Calculated properties

We ran r²SCAN+rVV10 on a top La atom (originally bonded to 9 F) carrying 1 HCOO (the surface has 1 F fewer) on (0001) LaF3 (A = 1.33 nm² per surface cell) and found that its Bader charge q of the lanthanum atom is 2.39 e, its total ligand charge by Bader partitioning is -0.78 e, its La atom outward displacement is -0.03 angstrom, its shortest lanthanum–surface bond length is 2.39 angstrom and its number of bonds anchoring the lanthanum atom to the surface that remain is 8. We ran r²SCAN+rVV10 on a La substitutional on Al in aluminium antimonide (AlSb) (F-43m, no. 216) and found that its QTAIM charge of the La atom with the defect in the +1 charge state is 1.55 e and its QTAIM charge of the La atom with the defect in the 0 charge state is 1.49 e. When a La substitutional on Mo in 2H-moly disulfide is calculated with r²SCAN+rVV10, the QTAIM charge of the La atom with the defect in the 0 charge state is 1.57 e, the QTAIM charge of the La atom with the defect in the -2 charge state is 1.52 e and the QTAIM charge of the La atom with the defect in the -3 charge state is 1.48 e. When a top La atom (originally bonded to 8 Cl) carrying 3 H (the surface has 3 Cl fewer) on (10-10) LaCl3 (A = 1.96 nm² per surface cell) is calculated with r²SCAN+rVV10, the Bader charge q of the lanthanum atom is 2.08 e, the total ligand charge by Bader partitioning is -1.89 e, the La atom outward displacement is -0.35 angstrom, the shortest lanthanum–surface bond length is 2.84 angstrom and the number of bonds anchoring the lanthanum atom to the surface that remain is 5. When a top La atom (originally bonded to 6 O) carrying 2 HCOO (the surface has 2 H on its O atoms) on pristine (0001) facet of h-La2O3 (A = 1.20 nm² per surface cell) is calculated with r²SCAN+rVV10, the Bader charge q of the lanthanum atom is 2.14 e, the total ligand charge by Bader partitioning is -1.64 e, the La atom outward displacement is 0.09 angstrom, the shortest lanthanum–surface bond length is 2.28 angstrom and the number of bonds anchoring the lanthanum atom to the surface that remain is 6. We ran r2SCAN meta-GGA on La on Al's site in GaAl7N8 (Cm) (an ordered alloy, on the 2a site with 4 N neighbours at a mean 1.90 Å) and found that its QTAIM charge of the La atom with the defect in the 0 charge state is 1.81 e. We ran LAK on La occupying one Mo lattice site in an a-SiO2 stack with Mo(110) top and bottom electrodes and excess O at an areal density of 1.8 nm⁻² (interface 1, 1.6 Å from the electrode's outermost plane, site bonded to 6 Mo and 2 O, 8.9×10¹³ /cm²) (remark: one site in one model; the defect moves or rebonds away from this site) and found that its charge state of the La atom by Bader charge partitioning is 1.79 e. We ran r2SCAN meta-GGA on La on Ti's site in rutile TiO2 (P42/mnm) and found that its QTAIM charge of the La atom with the defect in the +1 charge state is 2.18 e and its QTAIM charge of the La atom with the defect in the -1 charge state is 2.14 e. When La-for-Ti substitution in a monoclinic HfO2(010) stack with TiN(001) electrodes on both sides and 3.7 extra O per nm² (in the interfacial atomic layer of the electrode at interface 1, 5 N and 1 O nearest neighbours, areal density 9.4×10¹³ cm⁻²) is calculated with HSE06 hybrid DFT (remark: one site in one model), the charge state of the La atom by Bader charge partitioning is 1.94 e. When La on Mg's site in rutile MgF2 (P42/mnm) is calculated with r2SCAN meta-GGA, the QTAIM charge of the La atom with the defect in the +1 charge state is 2.37 e. When La occupying one Ru lattice site in an a-SiO2 stack with Ru(0001) top and bottom electrodes and excess O at an areal density of 1.1 nm⁻² (interface 1, 1.2 Å from the electrode's outermost plane, site bonded to 1 O and 9 Ru, 10.5×10¹³ /cm²) is calculated with GGA-PBEsol (remark: one site in one model; the defect moves or rebonds away from this site), the charge state of the La atom by Bader charge partitioning is 1.52 e. When a La substitutional on As in diarsenic triselenide (As2Se3) (C2/m, no. 12) (4i Wyckoff site, 3 Se neighbours, mean distance 2.47 Å) is calculated with r²SCAN+rVV10, the QTAIM charge of the La atom with the defect in the 0 charge state is 1.79 e. When La on Ti's site in a stack of orthorhombic Hf0.5Zr0.5O2 between TiN(111) electrodes with 5.6 more O per nm² (in the electrode's outer plane at interface 1, at a site bonded to 3 N + 3 O, 6.3×10¹³ per cm²) is calculated with LAK (remark: one site in one model), the charge state of the La atom by Bader charge partitioning is 1.46 e. When a La substitutional on W in 2H-tungsten(IV) selenide (P63/mmc, no. 194) is calculated with r²SCAN+rVV10, the QTAIM charge of the La atom with the defect in the 0 charge state is 1.50 e, the QTAIM charge of the La atom with the defect in the -1 charge state is 1.48 e, the QTAIM charge of the La atom with the defect in the -2 charge state is 1.44 e and the QTAIM charge of the La atom with the defect in the -3 charge state is 1.41 e.